Q: What does r2SCAN+rVV10//rev-vdW-DF2 give for CHOH adsorbed on Ir(211) already carrying 1.8 CH₂CHCH₂ adsorbates per square nanometre (simulation cell of 1.09 nm² in the surface plane) (remark: the same calculation in rev-vdW-DF2 missed its lab check on clean surfaces)?
A: The formation energy referenced to gas-phase CH₄, H₂O and H₂ is 0.51 eV and the shift in adsorption energy vs. the clean surface (positive if weaker) is 0.04 eV.

Q: What does rev-vdW-DF2 give for CoCl on CoSi₂(111) with Si termination and an Co precoverage of 5.4 per nm² (simulation cell of 1.12 nm² in the surface plane) (remark: this method missed its lab check on clean surfaces)?
A: The formation energy E_f with respect to solid cobalt and gaseous HCl and H₂ is -1.15 eV and the shift in adsorption energy vs. the clean surface (positive if weaker) is 0.02 eV.

Q: What does optB88-vdW//rev-vdW-DF2 give for Al(CH3)2Cp adsorbed on Al/Ru-terminated RuAl(110) (remark: the same calculation in rev-vdW-DF2 missed its lab check; an adsorbate's ring lies on the surface, and has nearly left its metal; some starts fell apart, so it may be short-lived)?
A: The formation energy (against Al(CH3)2Cp(g)) is -2.82 eV and the formation energy E_f with respect to solid aluminum and gaseous CH₄ and H₂ is 4.02 eV.

Task: estimate the DFT-HSE06 result for W_In defect near the interface between amorphous HfO₂ and the amorphous In₃GaZn₂O₈ beneath it (0.7 Å into the amorphous In3GaZn2O8 from interface 2, at a site bonded to 6 O, Fermi level at the VBM of amorphous In3GaZn2O8, against bcc W and tetragonal In) (remark: one site in one model; a hybrid's energy for a metal is a doubtful reference; not checked against measurements).
Answer: formation energy of the +1 charge state -2.78 eV

Q: What does DFT-HSE06 give for interstitial C close to the interface of a nitrided SiO₂ layer on 4H-SiC(112̄0) (0.1 Å into the amorphous SiO2 from interface 2, bonded to 1 H + 1 N + 1 Si at charge +2, bonded to 1 O + 2 Si at charge -2, Fermi level at the VBM of 4H-SiC, against graphite) (remark: one site in one model; includes a wider rearrangement of the stack; its rebonding leaves an atom further out short of a bond; not converged with the cell's size; not checked against measurements)?
A: The formation energy of the -2 charge state is 10.47 eV.

Task: estimate the RPBE//rev-vdW-DF2 result for SiH3 adsorbed on Mo(321) precovered with 10.8 F per nm² (1.11 nm² cell) (remark: the same calculation in rev-vdW-DF2 missed its lab check on clean surfaces; the layer rearranges into a higher form than its reference, and a lower one may exist).
Answer: formation energy referenced to gas-phase SiH₄ and H₂ 0.04 eV and shift in adsorption energy vs. the clean surface (positive if weaker) 1.93 eV

Q: What does DFT-r2SCAN give for a single oxygen vacancy near the interface between (100)-oriented orthorhombic HfO₂ and the amorphous Al₂O₃ beneath it (2.8 Å into the orthorhombic HfO2 from interface 2, at a site bonded to 4 Hf, Fermi level at the VBM of orthorhombic HfO2, against O2 molecules) (remark: one site in one model; a nearby site is lower; a lower state of another sort isn't counted; not checked against measurements)?
A: The formation energy of the +2 charge state is 0.49 eV.

Q: What does RPBE//rev-vdW-DF2 give for atomic Si on Si-precovered Ru(0001) (11.8 Si/nm²) (simulation cell of 1.02 nm² in the surface plane) (remark: the same calculation in rev-vdW-DF2 missed its lab check on clean surfaces; the layer has a lower arrangement that the search missed)?
A: The formation energy referenced to gas-phase SiH₄ and H₂ is -0.53 eV and the shift in adsorption energy vs. the clean surface (positive if weaker) is 0.32 eV.